With r2SCAN with spin–orbit coupling, we obtain for holes in BeSiSb2 (I-42d) (remark: The undoped crystal's own electrons and holes change the coefficient by 10 μV/K or more up to 10¹⁸ per cm³ at 600 K and up to 10¹⁹ at 900 K, and the second set's often at heavier doping and lower temperature too. Those values hang on the gap, and on giving electrons and holes the same relaxation time. r2SCAN usually makes a gap too narrow. HSE06 gives these bands a gap of 0.73 eV) a S at carrier concentration 1e+18 cm⁻³ and T = 300 K of 388 μV K⁻¹, a S at carrier concentration 1e+19 cm⁻³ and T = 300 K of 201 μV K⁻¹ and a S at carrier concentration 1e+20 cm⁻³ and T = 300 K of 71 μV K⁻¹.